At the DD-RSH-CAM level, Ce on In's site in ZnInGaO4 (R3m) shows a distance from the Ce atom to its nearest neighbour, O (charge +1) of 2.23 Å, a displacement of the Ce atom from the lattice site (charge +1) of 0.11 Å, a distance from the Ce atom to its nearest neighbour, O (charge 0) of 2.35 Å and a displacement of the Ce atom from the lattice site (charge 0) of 0.05 Å.
According to r2SCAN, Pnma Rh2Si(010) with one adsorbed F atom per cell (80 Å² surface cell) (remark: not checked against measurements; a wider cell would probably scatter more) has a fraction of reflected electrons that keep their in-plane wavevector of 0.67 and a fraction of electrons reflected into another band of 0.51.
According to r2SCAN+rVV10, a rearranged form of α-cristobalite SiO2(101) with NH2, after replacing 2.5 NH2 per nm² by Cl (1.63 nm² cell) (remark: from a provisional projection; the surface is metastable, as it has a lower form) has a mean ICOHP of the intact back bonds to O before the modification (surface Si bonded to 1 Cl of the added atoms) of -8.90 eV and a mean ICOHP of the intact back bonds to O after the modification (surface Si bonded to 1 Cl of the added atoms) of -8.94 eV.
At the r2SCAN level, V_O in amorphous In-Ga-Zn-O (In:Ga:Zn = 1:2:1 at. ratio) (remark: a learned potential made the glass; not checked against measurements; the RPA puts such levels lower in energy) shows a standard deviation over sites of the transition level (+2/0) of 0.36 eV, a standard deviation over sites of the transition level (+2/0, after any downhill hop at each charge) of 0.36 eV and a standard deviation over sites of the transition level (+2/0, with both charges kept at one site) of 0.32 eV.
At the r2SCAN ΔSCF on r2SCAN+rVV10 geometries level, a C atom (bonded to 3 H and C; one of 2 alike) of intact adsorbed acetylacetone (enol) on Co(0001) (clean surface) (adsorbed at an areal density of 1.19/nm²) (remark: not checked against measurements) shows a core-level C 1s binding-energy shift (relative to C bonded to 3 H and C in gaseous Hacac, 1.49 Å from its heavy neighbour, after adding the adsorbate-free surface's work function) of -1.60 eV, an initial-state part of the C 1s shift (relative to C bonded to 3 H and C in gaseous Hacac, 1.49 Å from its heavy neighbour, after adding the adsorbate-free surface's work function) of 0.83 eV and a final-state (screening) part of the C 1s shift (relative to C bonded to 3 H and C in gaseous Hacac, 1.49 Å from its heavy neighbour, after adding the adsorbate-free surface's work function) of -2.43 eV.
At the r2SCAN+rVV10//rev-vdW-DF2 level, cyclo[CCHCH(O)CHCHCH] adsorbed on Mo(110) (remark: the same calculation in rev-vdW-DF2 missed its lab check; some starts fell apart, so it may be short-lived) shows a formation energy (against H2O(g), CH4(g) and H2(g)) of 4.93 eV.
According to rev-vdW-DF2, CH3CCC(CH3)O on the Al/Rh-terminated (110) surface of RhAl has a zero-point energy change on adsorption of 0.04 eV, a net Bader charge on the adsorbate of -1.19 e, a work function change on adsorption (one adsorbate per 1.01 nm²) of -0.79 eV and a highest harmonic wavenumber of the adsorbate of 3054 cm-1.
According to transition-state theory on r2SCAN+rVV10, the reaction O-H* + HfCl4 → O-HfCl3* + HCl at a full inhibitor layer of HCOOH (bound by HCOOH + OH* → CHO2* + H2O; 6.7 per nm²), less one molecule per cell, on amorphous HfO2 surface bearing 6.7 OH groups per nm² (10 Pa gas pressure, 1.19 nm² cell) (remark: not checked against measurements; from a constrained structure, not a true saddle; one patch of a glass that a learned potential made; other bonds change too; with estimated vibrations) has a log10 of the net rate per site in s⁻¹, ignoring competing reactions (150 °C) of -13.4, a log10 of the net rate per site in s⁻¹, ignoring competing reactions (250 °C) of -9.8 and a log10 of the net rate per site in s⁻¹, ignoring competing reactions (350 °C) of -8.4.
According to RPBE//r2SCAN+rVV10, the reaction Mo(PhEt)2 → C16H19Mo* + H* (by C-H scission; Mo(PhEt)2 = bis(ethylbenzene)molybdenum) on bare W(110) (1.13 nm² cell) (remark: r2SCAN+rVV10 missed its lab check on barriers; a lower, reacted state exists; crowded by its periodic images; the adsorbed molecule has a nearly broken bond) has an activation barrier (from the adsorbed state) of 1.10 eV.
According to r2SCAN+rVV10, the clean (100) surface of cubic TaN after uptake of 2.6 Cl atoms/nm² (lateral cell area of 0.77 nm²) (remark: the starting surface has a lower form) has a number of broken back bonds in the cell of 0.0.
According to optB86b-vdW, a 0°-aligned BN/BN bilayer (bottom layer Ab, top layer Bc) (P⊥ = 0.5 GPa, sites bottom → top, anions uppercase) (remark: not checked against measurements) has an electrostatic potential step (vacuum above minus below) of 155.5 mV, an interlayer shear mode of rigid layers of 38.3 cm-1, an interlayer breathing mode of rigid layers of 95.5 cm-1 and a mean electrostatic potential at the upper layer's atoms minus the lower's of 150.8 mV.
According to r2SCAN+rVV10, SiHCl3 adsorbed on the bare (111) facet of Ni (adsorbed without dissociation, 1.20/nm²) (remark: at best metastable, as a reacted form is lower in r2SCAN+rVV10) has a deformation energy of the surface of 0.01 eV, a deformation energy of the adsorbate of 0.00 eV, an interaction energy of the deformed adsorbate and surface of -0.57 eV, a nonlocal dispersion term of the adsorption energy of -0.41 eV, a zero-point energy change on adsorption of 0.00 eV and a highest harmonic wavenumber of the adsorbate of 2297 cm-1.